Simulation summary

crystal	space group	functional	result
Sr₆NiIr	C2/m	r2SCAN+rVV10	elastic constant (C46) -0.2 GPa
HfOsAs	P6̄2m	r²SCAN	density 15.1 g/cm³
AgSnTeO₆	C2/c	HSE	calculated band gap 1.89 eV
BiCu3O2(SeO3)2Cl	Pmmn	r2SCAN+rVV10 shifted to the HSE06 gap	onset of direct absorption at 1 per μm 3.52 eV; calculated onset above band gap 0.25 eV; onset of direct absorption at 10 per μm 4.50 eV; direct absorption at 589 nm 0.00 per μm; efficiency of an ideal solar cell 0.5 μm thick by direct absorption 1.1 %